According to r²SCAN, an O atom (bonded to 1 In and 3 Zn at 1.91 to 2.13 Å) in amorphous InGaZnO4 (defect-free, quenched sample 1) (remark: such values missed their lab check; a learned potential made the glass) has a C_Q(¹⁷O) of -1.23 MHz and a η_Q of 0.11.